Calculated properties

PET-OMat-S (machine-learned potential) run on Cu4 In3 Pb3 Ti6 (space group Amm2) (remark: doubtful: the cell and its end members may not have kept one structure) finished: mixing energy relative to Ti3Cu2In3 and Ti3Cu2Pb3 in the P-62m structure = 1.355 meV/atom